First-principles data

* YIrAgAl5 (C2/m, No. 12): M11-L mean density of states in a window of roughly ±0.4 eV centred on E_F 0.331 states/eV per atom
* Pt3Pb7 (Im-3m, No. 229): OFR2 mean density of states in a window of roughly ±0.4 eV centred on E_F 0.500 states/eV per atom